Computed values

[GGA-PBEsol] O at the asymmetric 104° grain boundary (2 -3 5)/(-1 0 -1) in MnP-type NiSi, lowest arrangement found, 3.16 solute atoms per nm² (remark: not checked against measurements; the solute changed the boundary's structure; may depend on the cell's size): mean segregation energy E_seg per solute atom referenced to the lowest-energy site in bulk NiSi (negative = favorable) = -2.66 eV